Computed values

Q: What does HISS give for H_i close to the Si(111)–SiO2 boundary (bonded to 2 Si (charge +1) or 1 Si (charge -1), 9.0 Å into Si from interface 2) (remark: one site in one model; shallow levels aren't counted)?
A: The stable charge with the Fermi level at the VBM of Si is 1 e and the stable charge with the Fermi level at the CBM of Si is -1 e.